Computed values

Within r2SCAN, Ta substituting for W in WMo2Si6 in C222 (1 in 4) is found to have a computed gap between the highest occupied and lowest unoccupied levels of 0.000 eV.

Within PBEsol, cubic perovskite PbGeO3 is found to have a computed gap between the highest occupied and lowest unoccupied levels of 0.000 eV.

Within r2SCAN, a neutral Ge vacancy (site 2 of 2) in GeSi4 in Cm (30-atom cell) is found to have a computed gap between the highest occupied and lowest unoccupied levels of 0.000 eV.

Within PBE, Sn replacing Al in RuCuAl in F-43m (1 in 8) is found to have a computed gap between the highest occupied and lowest unoccupied levels of 0.000 eV.

S substituting for Sb in In3P2Sb in P3m1 (1 in 4) was studied in WC, where its computed gap between the highest occupied and lowest unoccupied levels equals 0.000 eV.

Within PBE, a neutral Ga-on-Sb antisite in GaAlAsSb in R3m (28-atom cell) is found to have a computed gap between the highest occupied and lowest unoccupied levels of 0.000 eV.

Within PBEsol, a neutral In vacancy defect (site 2 of 3) in In3Ga2As5 in Cm (30-atom cell) is found to have a computed gap between the highest occupied and lowest unoccupied levels of 0.000 eV.

Within optB86b-vdW, SnSi2CGe2 in P3m1 is found to have a computed gap between the highest occupied and lowest unoccupied levels of 0.000 eV.

Within rev-vdW-DF2, a neutral Te vacancy defect (next to 6 Bi) in Pb2Bi2Te5 in P-3m1 (36-atom cell) (remark: doubtful) is found to have a computed gap between the highest occupied and lowest unoccupied levels of 0.000 eV.

Within HSE06, Hg replacing Cu in Cu2AlGaO4 in P-3m1 (1 in 8) is found to have a computed gap between the highest occupied and lowest unoccupied levels of 0.595 eV, a net magnetic moment of the simulation cell (spin only) of 0.997 μB and a maximum local spin moment of 0.258 μB.

Within HSE06, neutral interstitial Pb in Pb7S2Te5 in C2/m (42-atom cell) is found to have a computed gap between the highest occupied and lowest unoccupied levels of 0.190 eV.

Si substituting for N in rock-salt InN in Fm-3m (1 in 16) was studied in HSE06+D3(BJ)-ATM, where its computed gap between the highest occupied and lowest unoccupied levels equals 0.000 eV.

Within PBE+D3(BJ), a neutral Mo vacancy defect (site 2 of 3) in WMo3S8 in Pmm2 (24-atom cell) (remark: doubtful: the moment doesn't fit the electron count, so bands are partly filled on this k-mesh) is found to have a computed gap between the highest occupied and lowest unoccupied levels of 0.000 eV.

IrSi in P213 was studied in LAK, where its computed gap between the highest occupied and lowest unoccupied levels equals 0.000 eV.

In replacing Zn (site 2 of 2) in Cd2Zn3O5 in I-4m2 (6.67% In) was studied in BLYP, where its computed gap between the highest occupied and lowest unoccupied levels equals 0.000 eV.

Within PBE, a neutral Sb vacancy defect (site 2 of 4) in Ga2Al3Sb4As in Cm (30-atom cell) (remark: doubtful: the moment doesn't fit the electron count, so bands are partly filled on this k-mesh) is found to have a computed gap between the highest occupied and lowest unoccupied levels of 0.000 eV.